Simulation summary

YAgSSe (Cmm2) by BEEF-vdW → formation energy -1.3 eV per atom
SrZnO2 (Pnma), at 4 GPa by HSE06 → longest distance from Zn to its first shell of neighbours 2.034 Å, change in volume -3.765 %
CaMgS2O8 (R-3) by PET-MAD-S 1.6+D3(BJ) (machine-learned potential) → lowest optical phonon at the zone centre (negative if imaginary) 80.15 cm⁻¹
SnPb<sub>7</sub>Se<sub>8</sub> (Fm-3m, #225) by HSE06 → volume 29 Å³ per atom
Al2PSb (R3m), at 4 GPa by SevenNet-l3i5 (machine-learned potential) → volume 24 Å³ per atom
Ag<sub>2</sub>LaSrSi<sub>2</sub> (P-3m1, #164), in the SrLaAg<sub>2</sub>Ge<sub>2</sub> lattice by HSE06 → computed band gap 0.0 eV
HfCdAg<sub>2</sub>Se<sub>2</sub>Te<sub>2</sub> (Fmm2, #42) by r²SCAN → computed smallest direct gap 1.181 eV
Ga<sub>4</sub>BAs<sub>5</sub> (I-4m2, #119), in the Ga<sub>4</sub>BP<sub>5</sub> lattice by MGGAC → computed band gap 1.0 eV
Cu<sub>3</sub>Rh (I4/mmm, #139) by HSE06 → density of states within about 0.2 eV of the Fermi level 0.253 states/eV per atom, mean Fermi velocity 2.944 10⁵ m/s
Sc<sub>3</sub>AsS<sub>2</sub> (P-3m1, #164) by r²SCAN+SOC → volume 19 Å³ per atom
Ru<sub>5</sub>Ta (Cmmm, #65) by optB88-vdW → computed band gap 0.0 eV
Ba<sub>2</sub>GeSiN<sub>4</sub> (I-4, #82) by r²SCAN → hole mass (harmonic mean over directions) 1.031 m_e
La3O4Cl (P4/mmm) by r²SCAN (remark: without LO-TO splitting) → highest zone-center phonon frequency 526 cm⁻¹
WHfS2Se2 (R3m) by rVV10 → bulk modulus 48 GPa
Li2MgTiSe4 (P2/m) by HSE06 → mean electron effective mass 0.45 electron masses
Si (Ia-3, #206) by optPBE-vdW (remark: without LO-TO splitting) → highest zone-center phonon frequency 435 cm⁻¹ [experiment: Si (diamond, Fd-3m): highest zone-centre phonon 519.5 cm⁻¹ (Raman)]